Computed values

Formula, Symmetry, Case, Functional, "Distance from the H atom to its nearest neighbour, O (charge +1) [Å]"
tetragonal zinc orthostannate (Zn2SnO4), P4122, H interstitial defect, DD-RSH-CAM, 0.97